At the HSE06 level, YScAg2 (P4/mmm) shows an electronic DOS in a window of about ±0.2 eV centered on the Fermi energy of 0.577 states/eV per atom and an average Fermi velocity of 5.766 10⁵ m/s.

At the PBEsol level, Ca3ZnV2O8 (R-3m, No. 166) shows a formation energy from the elements of -2.48 eV/atom.

At the r2SCAN+D3(BJ) level, AlS (R-3m, No. 166) (remark: doubtful: two programs disagree under rev-vdW-DF2) shows a phonon thermal conductivity along the c-axis at room temperature of 2.848 W m⁻¹ K⁻¹.

At the MS1 level, 2H-Si0.5Ge0.5 (biaxially strained by +1.2% in the (0001) plane) shows a cell volume per atom of 21.7 Å^3/atom.

At the r2SCAN+rVV10 level, NiC2N2SeS (Cm, No. 8) shows a cell volume per atom of 16.5 Å^3/atom.

According to HSE06, Tl6Si5 (R-3c, No. 167) (remark: without LO-TO splitting) has a highest phonon wavenumber at q = 0 (without LO–TO splitting) of 420 cm-1.

According to PET-OMat-S (machine-learned potential), Ta2V2WFe (P4mm, No. 99) has a cell volume per atom of 15.0 Å^3/atom.

At the PBEsol level, RbBeP (P-6m2, No. 187) (at the lattice parameters of RbBeAs) shows a lowest zone-centre optic mode frequency (negative when imaginary) of 97.32 cm-1.